1. AlGa2As3 [Cmc21], (010) surface, 10.4 Å film: r2SCAN IP 5.29 eV
2. gallium phosphide (GaP), (110)-oriented surface, 9.6 Å slab: PBEsol surface energy γ 0.89 J/m^2; vs observed: surface energy 1.5 J/m² (single crystal, (110) face, indentation bend fracture)
3. Ta4WC5 [R-3m]: PBE lattice parameter a 3.153 Å, lattice parameter c 38.61 Å
4. aluminum chloride (AlCl3) [C2/m], atomically thin sheet, 1-layer: TPSS EA 2.13 eV
5. Al2Ga2PAs2Sb [P2]: GFN1-xTB (tight binding) atomic volume 23.5 A^3/atom
6. Pt, (111) film, about 9 Å thick, with Rh for the outermost Pt: PBE DOS within ~0.2 eV of EF 1.983 states/eV per atom, spin polarisation near the Fermi level -0.10 %, maximum spin magnetic moment on a single atom 0.715 μ_B
7. Cu2Hf3Zr [Cm]: PBEsol mean bond length at the Zr site for 4-fold coordination 2.801 Å, mean bond length at the Hf site for 4-fold coordination 2.757 Å
8. Hf2ZrSe6 [P-31m], sheet, 3 layers: HSE06@PBE EA 4.78 eV
9. Sn3SeS5 [R3]: r2SCAN+D3(BJ) (remark: doubtful: it includes the strain energy of another functional's geometry) mixing enthalpy with respect to P-3m1 SnS2 and P-3m1 SnSe2 3.320 meV/atom
10. HfSnS4 [P3m1], neutral Sn vacancy, cell size N_atoms = 24: LDA theoretical largest eigenvalue gap in the neighborhood of the Fermi level 0.668 eV, theoretical HOMO-LUMO gap 0.668 eV
11. GaAl2As3 [P3m1], neutral Ga vacancy (site 1 of 2), 36-atom supercell, elemental reference states: PET-OMat-S (machine-learned potential) formation energy E_f 3.16 eV
12. Na8Mg3InPb4 [P-6m2]: PBE (remark: doubtful: the cell and its end members may not have kept one structure) mixing enthalpy with respect to P63/mmc Na2MgPb and P63/mmc Na2InPb 2.150 meV/atom
13. orthorhombic BaBr2 [Pnma], (001) surface, 14.8 Å film: PBEsol EA 1.90 eV
14. InGa2AlSb3As [Cm]: PET-OMAD-S (machine-learned potential) longitudinal sound speed in the polycrystalline material 3.964 km/s, speed of sound (shear waves, polycrystal) 2.210 km/s, Debye temperature from elastic wave velocities 239.5 K
15. PrFe2GaSb [I4mm]: SevenNet-l3i5 (machine-learned potential) (remark: doubtful: it relaxed to a cell whose proportions differ from the given one's by over 8%) ΔHf -0.33 eV/atom
16. In3GaSe4 [Pm], atomically thin sheet, 2-layer stack: PBE+D3(BJ) (remark: doubtful) EA 4.67 eV